| crystal | symmetry | system | theory | mean surface energy [J/m²] | mean tensile surface stress averaged over directions [N/m] |
|---|---|---|---|---|---|
| monoclinic Sc2Cr4Al3C3(001) | C2/c | top layer Sc, then 2 Cr and, on the other side, top layer 3 Al, then Sc | r²SCAN | 1.86 | -0.5 |
| tetragonal HfVGe(101) | P4/nmm | top layer Hf, then Hf and, on the other side, top layer V, then 2 Ge | r²SCAN | 2.59 | 1.3 |